Simulation summary

| crystal | space group | system | theory | remark | result |
|---|---|---|---|---|---|
| hexagonal TaSSe | P6_3mc | - | LDA | doubtful | density of states N(E) averaged over approximately EF ± 0.4 eV 0.635 states/eV per atom |
| NbMoAl10 | R-3 | Mn substituting for Mo, 1 in 4 | PBE | - | density of states N(E) averaged over approximately EF ± 0.4 eV 0.253 states/eV per atom; spin polarization around the Fermi energy -0.30 % |
| orthorhombic Ti4NbZr3Si8 | Pmm2 | - | PBE | - | density of states N(E) averaged over approximately EF ± 0.4 eV 0.580 states/eV per atom |
| orthorhombic W2MoNbSe8 | Pmm2 | - | rVV10 | - | density of states N(E) averaged over approximately EF ± 0.4 eV 0.368 states/eV per atom; energy of mixing ΔE_mix (reference states: NbW3Se8 and NbMo3Se8, both in space group Pmm2) 0.890 meV per atom |
| PtNiGeSi | Pmn21 | Pb substituting for Pt, 1 in 8 | r²SCAN | - | density of states N(E) averaged over approximately EF ± 0.4 eV 0.333 states/eV per atom |
| Hf5ZrN6 | P2/m | As substituting for N (site 2 of 4), 1 in 12 | PBEsol | - | density of states N(E) averaged over approximately EF ± 0.4 eV 0.296 states/eV per atom |
| HfVO4 | Pc | - | AM05 | - | density of states N(E) averaged over approximately EF ± 0.4 eV 0.379 states/eV per atom; spin polarization around the Fermi energy 96.00 %; largest on-site spin moment 0.756 μB |
| hexagonal TiHfN2 | P-6m2 | V_Hf^0 defect, 36 atoms per supercell | PBEsol | - | density of states N(E) averaged over approximately EF ± 0.4 eV 0.291 states/eV per atom |
| trigonal Al2Mg | P-3m1 | Mg_i^0 defect, 24 atoms per supercell | LDA | - | density of states N(E) averaged over approximately EF ± 0.4 eV 0.398 states/eV per atom |
| Zr2AlAsTe2 | P-4m2 | - | rSCAN | - | density of states N(E) averaged over approximately EF ± 0.4 eV 0.200 states/eV per atom |
| WMo2ReS8 | Pmm2 | neutral S vacancy (next to 1 Mo and 2 W), 24-atom cell | GFN1-xTB (tight binding) | doubtful: it relaxed to a cell whose proportions differ from the given one's by over 8% | density of states N(E) averaged over approximately EF ± 0.4 eV 0.345 states/eV per atom |
| Pt2Si | I4/mmm | Ge substituting for Si, 1 in 8 | PBEsol | - | density of states N(E) averaged over approximately EF ± 0.4 eV 0.267 states/eV per atom |